First-principles data

RbFeBr$_4$ (No. 123)
functional: r²SCAN+rVV10
net spin moment: 0.00 Bohr magnetons per atom

Nb$_2$Co$_2$CuAg (No. 51)
functional: AM05
net spin moment: 0.15 Bohr magnetons per atom

VW$_2$PtS$_8$ (No. 156), at 1 GPa
functional: PBE
net spin moment: 0.03 Bohr magnetons per atom

MnTe (No. 194), (0001) in-plane biaxial strain of -1%
functional: PBEsol
net spin moment: 0.00 Bohr magnetons per atom

orthorhombic perovskite lanthanum chromium oxide, spin-polarized, FM
functional: PBEsol+U
net spin moment: 0.60 Bohr magnetons per atom

CoPt (No. 221)
functional: PBE
net spin moment: 1.16 Bohr magnetons per atom
lab value: CoPt (L1_0, P4/mmm): saturation moment per atom 0.95 μB (sample only partially ordered, neutron diffraction)

VSnSe$_4$ (No. 164), uniaxial strain ∥ [11$\bar{2}$0]: +1%
functional: PBE+D3(BJ)
net spin moment: 0.19 Bohr magnetons per atom

KFeSe$_2$ (No. 15), (001) in-plane biaxial strain of +2%
functional: r2SCAN
net spin moment: 0.00 Bohr magnetons per atom